First-principles data

WC gives Ca<sub>4</sub>Cl<sub>5</sub>F<sub>3</sub> (P-43m) (remark: doubtful: the cell and its end members may not have kept one structure) a ΔH<sub>mix</sub> relative to CaF<sub>2</sub> (Fm-3m) and CaCl<sub>2</sub> (Fm-3m) of 178.8 meV per atom.